Computed values

Crystal  System  Theory  Remark  Ru 3d5/2 binding energy (referenced to the Fermi level, calibrated to one measured line) [eV]  Ru 3d5/2 chemical shift referenced to the substrate's own Ru 3d5/2 line [eV]
Ru(0001) surface with a 1/4 ML p(2×2) oxygen adlayer in hcp hollow sites  surface Ru atom (bonded to H and 9 Ru, and to Si of the adsorbate; 1.2 Å below the adsorbate-free surface's top heavy atom) beside reacted SiH4 (split into SiH2 (on Ru) and 2 × H (on Ru)), surface coverage 0.99 nm⁻²  RPBE ΔSCF on r2SCAN+rVV10 geometries  its lab check passed, but had no case like this; other products may be lower  279.72  -0.27